First-principles data

1. V$_{2}$HfO$_{6}$ (P4$_{2}$/mnm): r²SCAN+U largest local moment 0.84 Bohr magnetons, saturation magnetization 0.24 T, lowest energy among non-FM spin configurations, referenced to FM 11 meV per magnetic atom
2. V$_{3}$Mn$_{2}$O$_{8}$ (C2/m): r2SCAN meta-GGA largest local moment 4.03 Bohr magnetons, saturation magnetization 0.00 T, lowest energy among non-FM spin configurations, referenced to FM -5 meV per magnetic atom